Simulation summary

[DFT-r2SCAN] the Σ89 (850)[001] symmetric tilt grain boundary in fcc Ir: radius of the largest interstitial hole, to the nearest nucleus = 2.26 Å
[DFT-r2SCAN] the (32-52) twin boundary in hcp Hf (remark: a lower structure may exist; may depend on the cell's size; the boundary is a wide layer): radius of the largest interstitial hole, to the nearest nucleus = 2.24 Å
[DFT-r2SCAN] Σ33 (714)[11-2] symmetric tilt grain boundary in diamond-cubic Si (remark: may depend on the cell's size): radius of the largest interstitial hole, to the nearest nucleus = 2.77 Å
[DFT-r2SCAN] Σ25 [001](710) symmetrical tilt grain boundary in face-centered cubic copper (remark: a lower structure may exist; may depend on the cell's size): radius of the largest interstitial hole, to the nearest nucleus = 2.04 Å
[DFT-r2SCAN] Σ7 (321)[-111] symmetric tilt grain boundary in rock-salt MgO: radius of the largest interstitial hole, to the nearest nucleus = 2.00 Å
[DFT-r2SCAN] Σ3 (110) twist grain boundary in bcc Mo: radius of the largest interstitial hole, to the nearest nucleus = 1.93 Å
[DFT-r2SCAN] asymmetric (2 -1 -3)/(-3 1 -16) GB with 82° misorientation in Os2Al3-type Ru2Al3: radius of the largest interstitial hole, to the nearest nucleus = 2.11 Å
[DFT-r2SCAN] (212) twin boundary in rutile TiO2 (remark: may depend on the cell's size): radius of the largest interstitial hole, to the nearest nucleus = 2.12 Å
[DFT-r2SCAN] fcc Au with a Σ19 (331)[1-10] symmetric tilt grain boundary: radius of the largest interstitial hole, to the nearest nucleus = 2.28 Å
[DFT-r2SCAN] Σ9 (111)/(-1-15)[1-10] asymmetric tilt grain boundary in bcc W: radius of the largest interstitial hole, to the nearest nucleus = 2.24 Å
[DFT-r2SCAN] the Σ9 (114)[1-10] symmetric tilt grain boundary in CsCl-type NiAl: radius of the largest interstitial hole, to the nearest nucleus = 1.94 Å
[DFT-r2SCAN] (031) twin boundary in monoclinic HfO2: radius of the largest interstitial hole, to the nearest nucleus = 2.21 Å
[DFT-r2SCAN] Σ59 (553)[1-10] symmetric tilt grain boundary in diamond-cubic Ge (remark: may depend on the cell's size): radius of the largest interstitial hole, to the nearest nucleus = 2.81 Å
[DFT-r2SCAN] Σ5 (310)[001] symmetric tilt grain boundary in rock-salt TiN: radius of the largest interstitial hole, to the nearest nucleus = 2.10 Å
[DFT-r2SCAN] the Σ49 (853)[-111] symmetric tilt grain boundary in fcc Al: radius of the largest interstitial hole, to the nearest nucleus = 2.26 Å
[DFT-r2SCAN] the Σ3 (441)/(225)[1-10] asymmetric tilt grain boundary in fcc Rh: radius of the largest interstitial hole, to the nearest nucleus = 2.04 Å
[DFT-r2SCAN] (10-15) symmetric tilt boundary about the [1-210] axis in hexagonal close-packed Zr (remark: r2SCAN puts another bulk phase lower; may depend on the cell's size): radius of the largest interstitial hole, to the nearest nucleus = 2.28 Å
[DFT-r2SCAN] symmetric Σ = 11 [1-10] tilt boundary on the (332) plane of b.c.c. Ta: radius of the largest interstitial hole, to the nearest nucleus = 2.01 Å
[DFT-r2SCAN] (43-71) twin boundary in Mg-type Ru: radius of the largest interstitial hole, to the nearest nucleus = 2.17 Å
[DFT-r2SCAN] (11-24) twin boundary in MoP with the WC structure: radius of the largest interstitial hole, to the nearest nucleus = 2.12 Å
[DFT-r2SCAN] Σ3 (110)/(114)[1-10] asymmetric tilt grain boundary in CsCl-type IrAl: radius of the largest interstitial hole, to the nearest nucleus = 2.13 Å
[DFT-r2SCAN] (21-33) twin boundary in TiB2 with the AlB2 structure: radius of the largest interstitial hole, to the nearest nucleus = 1.97 Å
[DFT-r2SCAN] Σ5 (210)[001] symmetric tilt grain boundary in β-Sn (remark: r2SCAN puts another bulk phase lower): radius of the largest interstitial hole, to the nearest nucleus = 2.54 Å
[DFT-r2SCAN] [010]-axis (201) symmetric tilt GB in rutile-structured SnO2 (remark: may depend on the cell's size): radius of the largest interstitial hole, to the nearest nucleus = 2.14 Å